Simulation summary

* Ta10Sb5As2Te (space group Pm): r²SCAN+rVV10 crystallographic density D_x 12.36 g/cc, ΔE vs. competing phases 8 meV/atom, atomization energy per atom 6.22 eV atom⁻¹, electronic density of states at the Fermi level N(E_F) 0.37 per eV per atom
* Lu2Sc4SiS5 (space group Cm, no. 8): DFT-r2SCAN crystallographic density D_x 5.27 g/cc, ΔE vs. competing phases 12 meV/atom, atomization energy per atom 5.60 eV atom⁻¹, electronic density of states at the Fermi level N(E_F) 0.40 per eV per atom
* Tl2AgAl3Si3O12 (space group Cc, no. 9): DFT-r2SCAN crystallographic density D_x 3.91 g/cc, ΔE vs. competing phases 41 meV/atom, atomization energy per atom 5.76 eV atom⁻¹
* Tl2In (space group I4/mmm): optB86b-vdW crystallographic density D_x 9.98 g/cc, ΔE vs. competing phases 15 meV/atom, electronic density of states at the Fermi level N(E_F) 0.48 per eV per atom
* Cu2Ta4O11 (space group P2_1, no. 4): r²SCAN+U crystallographic density D_x 8.13 g/cc
* FeSb(P2O7)2 (space group Pna2_1, no. 33): r²SCAN+U crystallographic density D_x 3.52 g/cc, ΔE vs. competing phases 6 meV/atom
* Na4Li2GeSbS2 (space group P1, no. 1): vdW-DF3-opt2 crystallographic density D_x 2.62 g/cc, ΔE vs. competing phases 128 meV/atom
* Pb2PoTe (space group Fd-3m, no. 227): r²SCAN+rVV10 crystallographic density D_x 8.86 g/cc, ΔE vs. competing phases 3 meV/atom, atomization energy per atom 3.20 eV atom⁻¹
* KI (space group Cmcm): DFT-r2SCAN crystallographic density D_x 3.28 g/cc, ΔE vs. competing phases 46 meV/atom, atomization energy per atom 2.72 eV atom⁻¹ [experimental value: KI (Fm-3m): density 3.13 g/cm³ (theoretical density), cohesive energy 125.1 kcal/mol, or 2.712 eV per atom]
* Lu2ZrS5 (space group C2/c, no. 15): r²SCAN+rVV10 crystallographic density D_x 5.32 g/cc, ΔE vs. competing phases 57 meV/atom, atomization energy per atom 5.89 eV atom⁻¹
* Hg2SnS4 (space group I-42m, no. 121): r²SCAN+rVV10 crystallographic density D_x 5.94 g/cc, ΔE vs. competing phases 62 meV/atom, atomization energy per atom 2.76 eV atom⁻¹
* Cs2TiMo3O12 (space group P321, no. 150): DFT-r2SCAN crystallographic density D_x 3.42 g/cc, ΔE vs. competing phases 33 meV/atom, atomization energy per atom 5.54 eV atom⁻¹
* CsRbHgGe (space group Ama2, no. 40): r²SCAN+rVV10 crystallographic density D_x 5.37 g/cc, ΔE vs. competing phases 32 meV/atom, atomization energy per atom 1.85 eV atom⁻¹
* cuprous sulfide (space group P-3m1, no. 164): HSE06+D3 crystallographic density D_x 6.46 g/cc, ΔE vs. competing phases 239 meV/atom [experimental value: Cu2S (chalcocite, P21/c): density 5.7 g/cm³ (given as specific gravity)]
* Lu5Zr2TiN8 (space group P-3m1, no. 164): DFT-r2SCAN crystallographic density D_x 10.05 g/cc, ΔE vs. competing phases 119 meV/atom, atomization energy per atom 6.67 eV atom⁻¹, electronic density of states at the Fermi level N(E_F) 0.11 per eV per atom
* AlAsO4 (space group P3221): DFT-r2SCAN crystallographic density D_x 3.33 g/cc, ΔE vs. competing phases -91 meV/atom, atomization energy per atom 5.15 eV atom⁻¹ [experimental value: density 3.25 g/cm³ (trigonal, 298 K)]